crystal	symmetry	system	method	remark	result
Ga9Mn2Zn	P1, triclinic	pair in the far arrangement	HSEsol	-	density of states within about 0.4 eV of the Fermi level 0.366 states/eV per atom; spin polarisation near the Fermi level -35.03 %; net spin moment of the cell 12.42 μB; largest spin moment on one atom 3.333 μB
Al3Fe2Ru	P4/mmm, tetragonal	neutral Fe-on-Ru antisite, 24-atom cell, μi = μi(pure element)	DFT-r2SCAN	-	formation energy 1.2 eV
Al4InP2Sb3	Cm, monoclinic	-	PET-MAD-S 1.6+D3(BJ) (machine-learned potential)	-	bulk modulus 60 GPa
AlGa4In3N8	R3m, rhombohedral	neutral In interstitial, 48-atom cell, μi = μi(pure element)	DFT-PBEsol	-	formation energy 5.0 eV
Sb2SnTe4	R-3m, rhombohedral	Y replacing Sb, Y doping level: 25%	DFT-HSE06	-	computed widest gap near the Fermi level 0.566 eV; computed gap between filled and empty levels 0.566 eV
Sr3Pt7Au2	C2/m	Cd substituting for Au, 1 in 6	DFT-HSE06	-	density of states within about 0.4 eV of the Fermi level 0.403 states/eV per atom
CaF6Ti	C2/m, monoclinic	(0 1 0)-oriented surface, film thickness 11.6 Å	SCAN+rVV10	-	ionization energy 9.2 eV
Cu2Ni3	R-3m, rhombohedral	(10-11)-oriented surface, film thickness 8.5 Å	DFT-r2SCAN	-	magnetic moment 0.4 μB per atom
Co4Cu3Ni6Pt	P1, triclinic	-	MACE-MPA-0 (machine-learned potential)	-	transverse speed of sound in a polycrystal 2.945 km/s; elastic Debye temperature 432.7 K
Al2Ca3P4	C2/c, monoclinic	Zn replacing Al, sublattice concentration 1/8	DFT-HSE06	-	computed widest gap near the Fermi level 1.764 eV; computed gap between filled and empty levels 0.000 eV
CSi6Sn3	Imm2, orthorhombic	(0 1 0)-oriented surface, film thickness 3.9 Å	DFT-HSE06	-	computed smallest direct gap 0.213 eV
AuRh3Y4	P4/mmm, tetragonal	neutral Rh vacancy (site 1 of 2), 32-atom cell, μi = μi(pure element)	DFT-HSE06	doubtful: it includes the strain energy of another functional's geometry	formation energy 2.2 eV